Simulation summary

Calculations on a parallel bilayer of GaS midway between AbbA BccB and AbbA CaaC stacking (under a vertical pressure of 8 GPa, sites lettered from the bottom, anions in capitals) with rev-vdW-DF2 (remark: not checked against measurements) yield an energy (enthalpy) relative to AbbA BccB stacking of 73.63 meV per unit cell and an interlayer spacing between the facing atomic planes of 2.604 Å.
With DD-PBE0 on HSE06 geometries, we obtain for substitutional copper on the boron site in BN (space group F-43m) (charge +1, spin 3/2, about Td symmetry, nucleus: B with 4 N at 1.54 to 1.57 Å, 2.61 Å from the atom with the most spin, mean of 12 alike) an isotropic ¹¹B hyperfine coupling a of -3.87 MHz, an axial ¹¹B hyperfine coupling b (A∥ = a + 2b) of 0.93 MHz and a net spin on the atom (in its Voronoi cell) of 0.000 electrons.